Calculated properties

[HSE06] HfO2 in Pca21, vacancy of Hf next to a vacancy of O, charge -3, spin 1/2, on the O site with 3 Hf at a mean 2.10 Å, about C1 symmetry, nucleus: O with 4 Hf at 2.11 to 2.30 Å, 2.22 Å from the atom with the most spin (remark: the electron may be partly the host's own): smallest-magnitude principal value of the ¹⁷O hyperfine tensor = -16.5 MHz, intermediate-magnitude principal value of the ¹⁷O hyperfine tensor = -16.8 MHz, oxygen-17 hyperfine interaction tensor eigenvalue farthest from zero = -33.0 MHz, core contribution to the ¹⁷O Fermi contact term = 3.39 MHz